DFT results

a-Ta2O5 with a surface OH coverage of 4.7 per nm², reaction [C5H7O2]* + Ru(EtCp)2 → EtCp* + [C5H7O2]Ru(EtCp)* (Ru(EtCp)2 = bis(ethylcyclopentadienyl)ruthenium) at a full inhibitor layer of acetylacetone (enol) (bound by Hacac + OH* → C5H7O2* + H2O; 3.1 per nm²), cell footprint 1.27 nm², gas pressure set to 10 Pa
functional: transition-state theory on r2SCAN+rVV10
remark: not checked against measurements; a higher saddle may lie on the way; crowded by its periodic images; from a constrained structure, not a true saddle; one patch of a glass that a learned potential made; the constraint may raise the top; the slab has a lower form; with estimated vibrations
log10 A (s⁻¹), reaction from the adsorbed state, 250 °C: 12.0
log10 of the forward rate constant from the adsorbed state (s⁻¹) at 250 °C: -29.3

clean Ru(0001), reaction [C4H9S]* + MoO2Cl2 → Cl* + [C4H9S]MoO2Cl* at a full inhibitor layer of butanethiol (bound by BuSH → C4H9S* + ½ H2; 5.7 per nm²), cell footprint 1.57 nm², gas pressure set to 10 Pa
functional: transition-state theory on r2SCAN+rVV10
remark: not checked against measurements; from a constrained structure, not a true saddle; the top may be a constrained point on the way into the layer; with estimated vibrations
log10 A (s⁻¹), reaction from the adsorbed state, 400 °C: 12.2
log10 of the forward rate constant from the adsorbed state (s⁻¹) at 400 °C: -6.7

clean W(110), reaction HfCl4 → HfCl3* + Cl* at a full inhibitor layer of hexanethiol (bound by HexSH → C6H13S* + ½ H2; 6.1 per nm²), cell footprint 1.48 nm², gas pressure set to 10 Pa
functional: transition-state theory on r2SCAN+rVV10
remark: not checked against measurements; a higher saddle may lie on the way; from a constrained structure, not a true saddle; the inhibitors move aside, over an unknown barrier; the top may be a constrained point on the way into the layer; with estimated vibrations
log10 A (s⁻¹), reaction from the adsorbed state, 250 °C: 11.8
log10 of the forward rate constant from the adsorbed state (s⁻¹) at 250 °C: -6.9

Cu2O(100) with 5.6 bridging OH per nm² (a model of copper's native oxide), reaction O-H* + Ru(PhEt)(Et-chd) → O-Ru(Et-chd)(PhEt·H)* (Ru(PhEt)(Et-chd) = (1-ethyl-1,4-cyclohexadiene)(ethylbenzene)ruthenium), 1.43 nm² cell, gas at 10 Pa
functional: transition-state theory on r2SCAN+rVV10
remark: this method missed its lab check on sticking probabilities; a lower path may exist; crowded by its periodic images; with estimated vibrations
log10 A (s⁻¹), reaction from the adsorbed state, 250 °C: 12.2
log10 of the forward rate constant from the adsorbed state (s⁻¹) at 250 °C: -2.4

bare Mo(110), reaction EtSH → SEt* + H* (by S-H scission; EtSH = ethanethiol), 1.12 nm² cell, gas at 10 Pa
functional: transition-state theory on r2SCAN+rVV10
remark: this method missed its lab check on sticking probabilities; with estimated vibrations
log10 A (s⁻¹), reaction from the adsorbed state, 250 °C: 13.3
log10 of the forward rate constant from the adsorbed state (s⁻¹) at 250 °C: 11.7

a-Al2O3 with a surface OH coverage of 7.2 per nm², reaction O-H* + Mo(PhEt)2 → O-Mo(PhEt)(PhEt·H)* (Mo(PhEt)2 = bis(ethylbenzene)molybdenum) at a full inhibitor layer of aniline (bound by aniline + OH* → C6H6N* + H2O; 4.5 per nm²), less one molecule per cell,, cell footprint 1.11 nm², gas pressure set to 10 Pa
functional: transition-state theory on r2SCAN+rVV10
remark: not checked against measurements; from a constrained structure, not a true saddle; one patch of a glass that a learned potential made; the slab has a lower form; with estimated vibrations
log10 A (s⁻¹), reaction from the adsorbed state, 250 °C: 12.2
log10 of the forward rate constant from the adsorbed state (s⁻¹) at 250 °C: -53.6

bare TiN(100) surface, reaction MoCl5 → MoCl4* + Cl* at a full inhibitor layer of acetic acid (bound by AcOH → C2H3O2* + ½ H2; 5.6 per nm²), cell footprint 1.78 nm², gas pressure set to 10 Pa
functional: transition-state theory on r2SCAN+rVV10
remark: not checked against measurements; each molecule is taken to wait as the bound ion; from a constrained structure, not a true saddle; the adsorbed precursor is ionized, so this holds only at about one per cell; with estimated vibrations
log10 A (s⁻¹), reaction from the adsorbed state, 400 °C: 10.8
log10 of the forward rate constant from the adsorbed state (s⁻¹) at 400 °C: -6.5

Si-H-terminated α-cristobalite SiO2(101) (4.9 groups/nm²), reaction aniline → NHPh* + H* (by N-H scission, opening one of the surface's Si-O bonds), cell footprint 1.63 nm², gas pressure set to 10 Pa
functional: transition-state theory on r2SCAN+rVV10
remark: this method missed its lab check on sticking probabilities; with estimated vibrations
log10 A (s⁻¹), reaction from the adsorbed state, 250 °C: 11.9
log10 of the forward rate constant from the adsorbed state (s⁻¹) at 250 °C: -5.9

amorphous Si3N4 with surface densities of 4.3 NH2 and 4.3 NH per nm², reaction N-[C4H8O]* + RuCp2 → N-Ru(C5H5)* + [C4H8O]C5H5* (RuCp2 = bis(cyclopentadienyl)ruthenium) at a full inhibitor layer of butanal (bound by butanal → C4H8O*; 0.9 per nm²), cell footprint 1.16 nm², gas pressure set to 10 Pa
functional: transition-state theory on r2SCAN+rVV10
remark: not checked against measurements; a higher saddle may lie on the way; from a constrained structure, not a true saddle; its edge-sharing tetrahedra may be unusually reactive; one patch of a glass that a learned potential made; the slab has a lower form; with estimated vibrations
log10 A (s⁻¹), reaction from the adsorbed state, 250 °C: 11.8
log10 of the forward rate constant from the adsorbed state (s⁻¹) at 250 °C: -26.2

a-HfO2 with a surface OH coverage of 6.7 per nm², reaction tBuCOOH → O2CtBu* + H* (by O-H scission; tBuCOOH = pivalic acid), cell footprint 1.19 nm², gas pressure set to 10 Pa
functional: transition-state theory on r2SCAN+rVV10
remark: this method missed its lab check on sticking probabilities; a lower path may exist; an unconfirmed saddle; one patch of a glass that a learned potential made; other bonds change too; with estimated vibrations
log10 A (s⁻¹), reaction from the adsorbed state, 250 °C: 12.8
log10 of the forward rate constant from the adsorbed state (s⁻¹) at 250 °C: 11.6

clean Ir(111), reaction BuSH → C4H9S* + H* (by C-H scission; BuSH = butanethiol), cell footprint 1.02 nm², gas pressure set to 10 Pa
functional: transition-state theory on r2SCAN+rVV10
remark: this method missed its lab check on sticking probabilities; with estimated vibrations
log10 A (s⁻¹), reaction from the adsorbed state, 250 °C: 13.0
log10 of the forward rate constant from the adsorbed state (s⁻¹) at 250 °C: 7.0

a-TiO2 with a surface OH coverage of 4.1 per nm², reaction HfCp2Cl2 → Hf(C5H5)2Cl* + Cl* (HfCp2Cl2 = dichlorobis(cyclopentadienyl)hafnium), cell footprint 1.46 nm², gas pressure set to 10 Pa
functional: transition-state theory on r2SCAN+rVV10
remark: this method missed its lab check on sticking probabilities; one patch of a glass that a learned potential made
log10 A (s⁻¹), reaction from the adsorbed state, 250 °C: 12.6
log10 of the forward rate constant from the adsorbed state (s⁻¹) at 250 °C: 11.6